DFT results

When dissociation of adsorbed CH3 into CH2* and H* on Si-terminated Mo3Si(110) is calculated with harmonic transition-state theory on optB88-vdW//rev-vdW-DF2 (remark: the same calculation in rev-vdW-DF2 missed its lab check on barriers), the log10 k_f(200 °C) in s⁻¹ is 3.0, the log10 k_f(300 °C) in s⁻¹ is 4.5, the log10 k_f(400 °C) in s⁻¹ is 5.6 and the log10 of the reverse reaction rate per site in s⁻¹ at unit coverages and 300 °C is 11.3. When an interstitial molybdenum atom (Mo_i) in ZB InP is calculated with r2SCAN+rVV10 with HSE06 band edges (remark: a lower state may be missing; a charge may not be stable; a further charge may be stable), the most positive stable charge state is 3 e. We ran HSE06 ΔSCF on a Ga atom (bonded to 4 N at 1.94 to 1.97 Å; 3.0 Å from the defect's centre; 5.9 Å into the GaN from the interface at the Ga face (0001) of GaN) at interstitial H (charge +1; 4.7 Å into the GaN from the interface at the Ga face (0001) of GaN) in a stack of SiO2 on the polar planes of GaN (remark: atoms' shifts narrowly missed their lab check; one small model of the interface) and found that its E_B(Ga 2p, with defect) − E_B(Ga 2p, same atom without defect) is 0.38 eV. We ran PBEsol on r2SCAN geometries on Cu-for-Zr substitution in amorphous Zr61Ni39 (site-averaged) (remark: not checked against measurements; a learned potential made the glass; only 1 site gave a value; sites were chosen for an easy hop of the host's atom) and found that its hopping barrier to a neighbouring vacant Zr site is 0.92 eV. We ran HSE06 on F on O's site in amorphous In-Ga oxide (In:Ga = 3:1) (at an O site originally bonded to Ga at 1.91 Å, In at 2.20 Å, In at 2.21 Å, In at 2.33 Å) (remark: a learned potential made the glass; not checked against measurements; one site in one model) and found that its energy of reaction of ½F2 with the oxygen vacancy of charge 0 to give a filled site of charge +1 (Fermi level at the bottom of the conduction band, negative if energetically favourable) is -4.73 eV and its energy of reaction of ½F2 with the oxygen vacancy of charge +2 to give a filled site of charge +1 (Fermi level at the bottom of the conduction band, negative if energetically favourable) is -3.77 eV. We ran RPBE + transition-state theory with r2SCAN vibrations on YSi in Cmcm, orthorhombic (ideal stoichiometry) (remark: the same calculation in r2SCAN missed its lab check on diffusion in compounds; a lower path may exist) and found that its E_a of the net-transport (non-tracer) diffusivity of Y along a at 300 °C is 3.96 eV, its log₁₀(D_a / cm² s⁻¹) for net Y transport at 100 °C (non-tracer) is -53.9, its log₁₀(D_a / cm² s⁻¹) for net Y transport at 300 °C (non-tracer) is -35.3 and its log₁₀(D_a / cm² s⁻¹) for net Y transport at 400 °C (non-tracer) is -30.1. We ran HSE06 on r2SCAN geometries on an O atom (bonded to 3 In and 1 Zn; 2.65 Å from the defect) at an O vacancy holding one H (charge +1; as H on metal; the missing O was bonded to 3 In and 1 Ga; nearest metals In at 2.1 Å, In at 2.2 Å, Ga at 2.3 Å, In at 2.3 Å and Ga at 3.3 Å) in amorphous InGaZnO4 (remark: such values missed their lab check; a learned potential made the glass) and found that its ¹⁷O quadrupolar coupling constant C_Q is 4.50 MHz. When interstitial W at the Lomer edge dislocation in Si in Fd-3m (Burgers vector 1/2⟨110⟩, line along ⟨110⟩, glide plane (001), core structure: 5/7 ring, one defect per 15.4 Å of line) is calculated with HSE06 on r2SCAN geometries (remark: the same calculation in r2SCAN missed its lab check; the crystal between the cell's cores is strongly sheared), the defect–dislocation binding energy at E_F = E_V + 0.23 eV, positive for attraction is 1.06 eV and the defect–dislocation binding energy at E_F = E_V + 0.93 eV, positive for attraction is 1.20 eV. When Si–Cl bond cleavage by HF2⁻ in aqueous solution in the Si(OSiH3)3-Cl cluster model of SiO2 with residual Cl (associative pathway, 3 additional explicit waters, etchant concentration 1 mol/L) is calculated with PBE0-D3(BJ)/SMD//B3LYP-D4 (remark: this method missed its lab check; the change with temperature is unreliable), the log10 of the reaction rate per bond in 1/s from the Eyring equation at 80 °C with 1 M etchant is 3.5. When the reaction O-H* + MoCl5 → O-MoCl4* + HCl (first ligand exchange) on α-cristobalite SiO2(101) with 4.9 single silanols per nm² (1.63 nm² cell) is calculated with transition-state theory on HSE06-D3(BJ)//r2SCAN+rVV10 (remark: r2SCAN+rVV10 missed its lab check on barriers), the log rate (base 10, s⁻¹ per free site) with the gas at 1 Torr as the initial state, at 200 °C is 3.7, the log rate (base 10, s⁻¹ per free site) with the gas at 1 Torr as the initial state, at 300 °C is 2.9, the log rate (base 10, s⁻¹ per free site) with the gas at 1 Torr as the initial state, at 400 °C is 2.3, the log10 of the rate constant in s⁻¹ from the adsorbed state at 100 °C is 5.3, the log10 of the rate constant in s⁻¹ from the adsorbed state at 200 °C is 6.7 and the log10 of the rate constant in s⁻¹ from the adsorbed state at 300 °C is 7.6. We ran PBE0-D3(BJ)//ωB97X-D3(BJ) on dissociative ionization of gas-phase IrCl(PF3)2 by electron impact to give Ir(PF3)2⁺ + Cl + 2e⁻ (remark: not checked against measurements) and found that its 0 K thermochemical threshold energy is 11.99 eV. We ran HSE06 on carbon at the oxygen position (C_O) in monoclinic ZrO2 (q = -1, S = 1/2, 4-fold coordinated O site with a mean Zr–O distance of 2.21 Å, approximate C1 symmetry) (remark: this charge is never the stable one) and found that its N↑ − N↓ summed over all C atoms is 0.70 electrons, its N↑ − N↓ summed over all O atoms is 0.18 electrons and its N↑ − N↓ summed over all Zr atoms is 0.13 electrons. We ran r2SCAN+rVV10 on a surface N atom (bonded to 2 H and Si, and to Ru of the adsorbate; donating an H bond to N; 0.1 Å above the adsorbate-free surface's top heavy atom) beside the adsorbed product of the step Ru(dmbd)(CO)3 → Ru(dmbd)(CO)2* + CO (dmbd = 2,3-dimethylbutadiene) on β-Si3N4(0001) surface with 6.0 NH2 and 6.0 NH groups per nm² (surface concentration Γ = 0.67 nm⁻²) (remark: the product may have lower forms) and found that its bond length d(N-H) is 1.02 Å, its bond length d(N-Si) is 1.78 Å, its N(surface)-Ru(adsorbate) bond distance is 2.30 Å and its H···N distance as donor D in D–H···N is 2.17 Å. When the gas-phase ligand exchange Rh(cod)Cp + Al(CH3)3 → Rh(CH3)(cod) + Al(CH3)2Cp (cod: 1,5-cyclooctadiene) is calculated with transition-state theory with Eckart tunneling on ωB97M-V//ωB97X-D3(BJ) (remark: not checked against measurements), the log10 of the high-pressure-limit rate constant (cm³ molecule⁻¹ s⁻¹) at 100 °C is -30.1, the log10 of the high-pressure-limit rate constant (cm³ molecule⁻¹ s⁻¹) at 200 °C is -25.4, the log10 of the high-pressure-limit rate constant (cm³ molecule⁻¹ s⁻¹) at 300 °C is -22.9 and the log10 of the high-pressure-limit rate constant (cm³ molecule⁻¹ s⁻¹) at 400 °C is -21.6. When gaseous NHiPr (name: isopropylaminyl radical) is calculated with binary-encounter-Bethe (BEB) theory on Hartree-Fock orbitals with an ωB97M-V threshold (remark: its ionization threshold is unsure), the peak electron-impact total ionization cross section (TICS) is 9.87 Å². We ran r2SCAN on carbon at the oxygen position adjacent to carbon at the oxygen position (C_O–C_O) in monoclinic HfO2 (charge 0, at a 4-fold site of O and a 3-fold site of O, C1 symmetry, atom: one of the defect's two C, with 1 C, 4 Hf and 1 O as neighbours) and found that its on-site force constant along the stiffest axis (all other atoms fixed) is 40.5 eV/Å², its self-force constant along the middle principal axis with the rest of the lattice frozen is 25.4 eV/Å² and its smallest eigenvalue of the on-site force-constant matrix with all other atoms held fixed is 10.4 eV/Å². We ran r2SCAN-D4//ωB97X-D3(BJ) on the gas-phase dissociative ionization e⁻ + Ru(allyl)2 → Ru(allyl) + allyl⁺ + 2 e⁻ (remark: not checked against measurements; a ground state's spin is unsure) and found that its 0 K thermochemical threshold energy is 11.45 eV. When In-substituted wurtzite GaN (33.3% cation-site substitution) (biaxially strained (-3%) (0001) film, single Ga32In16N48 SQS, coherent polarization reversal through the layered hexagonal phase) is calculated with HSE06 on r2SCAN+rVV10 geometries (remark: not checked against measurements), the polarization switching barrier is 607.5 meV per formula unit. We ran ωB97M(2) with measured sublimation enthalpies on the reaction IrF6(g) + 3/2 SiHCl3(g) + 3/2 H2(g) → Ir(s) + 3/2 SiF4(g) + 9/2 HCl(g) (remark: the same calculation in ωB97M-V missed its lab check) and found that its reaction enthalpy ΔH at T = 298 K is -11.48 eV. When the reaction Mo(NMe2)4 → C8H23MoN4* + H* (by C-H scission; Mo(NMe2)4 = tetrakis(dimethylamido)molybdenum) at a full inhibitor layer of aniline (bound by aniline → C6H6N* + ½ H2; 2.6 per nm²) on clean Mo(110) (1.54 nm² of surface per supercell) is calculated with r2SCAN+rVV10 (remark: not checked against measurements; other bonds change too; the inhibitors move aside, over an unknown barrier), the reaction energy with the products still adsorbed, referenced to the separated reactants is 0.42 eV. When the reaction Rh(acac)(cod)* + O* → Rh(acac)* + cyclo[CH(O)CH2CH2CHCHCH2CH2CH]* on Rh(211) (acac: acetylacetonate, cod: 1,5-cyclooctadiene) is calculated with optB88-vdW//rev-vdW-DF2 (remark: the same calculation in rev-vdW-DF2 missed its lab check; the saddle is only one stage's, and another may be higher; a much lower path may exist; DFT didn't follow the whole path), the activation energy relative to the separately adsorbed reactants is 2.94 eV. We ran optB88-vdW//rev-vdW-DF2 on the reaction dmpd* → CH3C(CH)CHC(CH2)CH3* + H* on Ru(0001) (dmpd: 2,4-dimethylpentadienyl) (remark: the same calculation in rev-vdW-DF2 missed its lab check) and found that its E_TS − E_IS, with the adsorbed reactant as initial state is 0.39 eV. When a vertical stack of monolayer InSe (top) and polar monolayer α-In2Se3 (bottom) ((1×1)/(1×1) heterostructure, polar layer lattice-matched by strain and polarized away from the InSe on its six-coordinate side) is calculated with optB86b-vdW (remark: not checked against measurements), the valence band offset (InSe VBM minus polar-layer VBM) is 0.350 eV and the InSe VB edge position relative to E_vac below the polar layer is -4.901 eV. We ran ωB97M-V//r2SCAN+rVV10 on the etch reaction SnF4(s) + Hhfac(g) → SnF3(hfac)(g) + HF(g) of bulk SnF4 crystal in I4/mmm (remark: only r2SCAN+rVV10 has a lab check's verdict) and found that its total reaction energy per atom removed is 1.76 eV.